In the lab, FeO (Fm-3m) shows a density of 5.8 g/cm³ (293 K). r2SCAN gives FeO (P4/nmm) a mass per unit volume of 6.21 g/cm3 and an electronic density of states at the Fermi level N(E_F) of 0.418 per eV per atom.
PBE predicts that Ag2TiTeO6 (R3) has a cell volume per atom of 13.7 Å³ per atom.
r2SCAN gives K2LiAlAs2 (Ibam) a computed smallest direct gap of 2.18 eV.
PBE predicts that Mo2KF7 (P2/m) has a mass per unit volume of 3.15 g/cm3, an E_compound − E_competing phases of 24 meV atom⁻¹ and a cohesive energy E_c of 4.58 eV atom⁻¹.
PBE gives CrRh (P4/mmm) a maximum on-site magnetic moment of 1.93 μ_B, a magnetisation μ_0M of 0.00 T, a magnitude of the spin polarisation of the Fermi-level density of states of 0.0 % and an energy of the lowest non-ferromagnetic order relative to the ferromagnetic state of -79 meV per magnetic atom.
r2SCAN predicts that NaBr2 (C2/m) has a mass per unit volume of 3.30 g/cm3 and a cohesive energy E_c of 2.43 eV atom⁻¹.
r2SCAN gives FeThB (I41md) a mass per unit volume of 9.98 g/cm3, a cohesive energy E_c of 5.67 eV atom⁻¹ and an electronic density of states at the Fermi level N(E_F) of 0.492 per eV per atom.
r2SCAN predicts that Ga2Co2Th (I4/mmm) has a magnetic moment of 0.00 μ_B/atom.
In the lab, VO (cubic, defect NaCl type, Fm-3m) shows a density of 5.76 g/cm³. r2SCANh gives VO (P63/mmc) a computed smallest direct gap of 3.17 eV and a mass per unit volume of 5.67 g/cm3.
PBE predicts that Mn2Re (P63/mmc) has a magnetic moment of 0.00 μ_B/atom.
r2SCAN+rVV10 gives L21 MnNi2Ge a magnetic moment of 1.08 μ_B/atom.
r2SCAN gives Pd2RhV (P4/mmm) a maximum on-site magnetic moment of 1.38 μ_B, a magnetisation μ_0M of 0.00 T and a magnitude of the spin polarisation of the Fermi-level density of states of 0.0 %.
HSE06 predicts that WNa3N3 (Pc) has a computed smallest direct gap of 2.89 eV.
r2SCAN+rVV10 gives MoTa3CN3 (Imm2) a cell volume per atom of 10.6 Å³ per atom.
a learned potential, on a structure that the potential relaxed and DFT didn't gives AlRb3C8Cl6 (P1) a MLIP-relaxed volume (no DFT relaxation) of 21.50 Å³ per atom, a ΔE_f with both energy and relaxation from an ML potential instead of DFT of -1.175 eV atom⁻¹ and a machine-learned force field energy above the hull of competing phases (MLFF-optimised geometry, not optimised by DFT) of 25 meV atom⁻¹.
r2SCAN+rVV10 predicts that Mn2OSe (I-42d) has a mass per unit volume of 4.93 g/cm3, an E_compound − E_competing phases of 21 meV atom⁻¹ and a cohesive energy E_c of 4.53 eV atom⁻¹.